amorphous SiO2 with 4.1 OH per nm², reaction O-H* + Mo(C6H6)2 → O-Mo(C6H6)(C6H6·H)* at a full inhibitor layer of (dimethylamino)trimethylsilane (bound by SiMe3(NMe2) + H* → SiC3H9* + C2H7N; 2.8 per nm²), 1.45 nm² cell by HSE06-D3(BJ)//r²SCAN+rVV10 (remark: not checked against measurements; a spectator ligand has slipped on or left its metal; a structure isn't fully relaxed; one patch of a glass that a learned potential made; the slab has a lower form) → ΔETS (vs. separated reactants) 3.01 eV, ΔETS, inhibited minus uninhibited surface, each at its best site 2.86 eV, ΔE, separated reactants → adsorbed products 1.89 eV
amorphous Si3N4 surface with 4.3 NH2 nm⁻² and 4.3 NH nm⁻², reaction N-H* + HfCp2Me2 → N-Hf(C5H5)2Me* + CH4 (HfCp2Me2 = bis(cyclopentadienyl)dimethylhafnium) at a full inhibitor layer of butanal (bound by butanal → C4H8O*; 0.9 per nm²), supercell area of 1.16 nm² by optB88-vdW//r²SCAN+rVV10 (remark: not checked against measurements; its edge-sharing tetrahedra may be unusually reactive; one patch of a glass that a learned potential made; the slab has a lower form) → ΔETS (vs. separated reactants) -0.16 eV, reaction barrier from the adsorbed state 0.94 eV, ΔETS, inhibited minus uninhibited surface, each at its best site -0.12 eV, ΔE, separated reactants → adsorbed products -2.08 eV, overall reaction energy, separated reactants to separated products -1.88 eV
clean tungsten (110) surface, reaction Mo(MeCp)(CO)2(NO) → Mo(MeCp)(CO)(NO)* + CO* (Mo(MeCp)(CO)2(NO) = dicarbonyl(methylcyclopentadienyl)(nitrosyl)molybdenum), supercell area of 1.13 nm² by rev-vdW-DF2//r²SCAN+rVV10 (remark: r2SCAN+rVV10 missed its lab check on barriers) → ΔETS (vs. separated reactants) -5.79 eV
amorphous Al2O3 with 7.2 OH per nm², reaction Mo(cht)(CO)3 → Mo(cht)(CO)2* + CO (Mo(cht)(CO)3 = tricarbonyl(cycloheptatriene)molybdenum) at a full inhibitor layer of acetic acid (bound by AcOH + OH* → C2H3O2* + H2O; 5.4 per nm²), 1.11 nm² cell by rev-vdW-DF2//r²SCAN+rVV10 (remark: not checked against measurements; a surface atom is drawn up, over an unknown barrier; from a constrained structure, not a true saddle; one patch of a glass that a learned potential made; the reference layer relaxed to a lower form; the slab has a lower form) → ΔETS (vs. separated reactants) 3.20 eV, reaction barrier from the adsorbed state 3.79 eV, ΔETS, inhibited minus uninhibited surface, each at its best site 2.77 eV
a-HfO2 (6.7 OH/nm²), reaction Hf(NEtMe)4 → HfC12H32N4(H)* (in which the surface's O-H bond parts, with what it took from the surface in brackets; Hf(NEtMe)4 = tetrakis(ethylmethylamido)hafnium) at a full inhibitor layer of butylphosphonic acid (bound by BuPO3H2 + OH* → PC4H10O3* + H2O; 3.3 per nm²), supercell area of 1.19 nm² by ωB97M-V//r²SCAN+rVV10 (remark: not checked against measurements; an unconfirmed saddle; one patch of a glass that a learned potential made) → ΔETS (vs. separated reactants) 0.68 eV, reaction barrier from the adsorbed state 1.58 eV, ΔETS, inhibited minus uninhibited surface, each at its best site 2.33 eV
clean ruthenium (0001) surface, reaction Ru(tmm)(CO)3 → C7H5O3Ru* + H* (by C-H scission; Ru(tmm)(CO)3 = tricarbonyl(trimethylenemethane)ruthenium), supercell area of 1.01 nm² by rev-vdW-DF2//r²SCAN+rVV10 (remark: r2SCAN+rVV10 missed its lab check on barriers) → ΔETS (vs. separated reactants) -3.03 eV